Calculated properties

* dissociative ionization of gaseous AlBr2 into AlBr + Br⁺ + 2 e⁻ by electron impact: CCSD(T)//ωB97X-D3(BJ) (remark: not checked against measurements) thermodynamic energy threshold E_thr at 0 K 13.97 eV
* hydroxylated monoclinic ZrO2(-111), with 4.5 bridging OH per nm², reaction O-H* + Ru(EtCp)2 → O-Ru(EtCp)* + EtCpH (Ru(EtCp)2 = bis(ethylcyclopentadienyl)ruthenium) at a full inhibitor layer of butylphosphonic acid (bound by BuPO3H2 + OH* → PC4H10O3* + H2O; 4.5 per nm²), 1.33 nm² cell: rev-vdW-DF2//r2SCAN+rVV10 (remark: not checked against measurements; from a constrained structure, not a true saddle; the reference layer relaxed to a lower form) saddle-point energy relative to the isolated reactants 9.32 eV, activation energy from the adsorbed state 10.03 eV, inhibitor-induced shift in transition-state energy (inhibited minus uninhibited surface, each at its best site) 8.44 eV
* c-Si, As_Si–Se_Si center, μ_tot(q = +1) = 0 μB, μ_tot(q = 0) = 1 μB: DD-r2SCAN + one-dimensional multiphonon theory with HSE06 coupling (remark: from an extrapolated curve; other routes probably dominate; such values missed their lab check badly, and real capture can be far faster) electron capture cross section by direct multiphonon emission at 300 K for the defect in charge state +1 8.1e-16 cm²
* 180° domain wall on (100) in polar orthorhombic (Pca21) HfO2, with the tetragonal pattern reversed and the polar layers in register, at -3% biaxial strain across the polar axis: HSE06 on r2SCAN+rVV10 geometries (remark: not checked against measurements) domain wall formation energy (DWE) 162 mJ/m², barrier per unit wall area for the whole wall to advance one step, oxygen through the cation plane 51.0 mJ/m²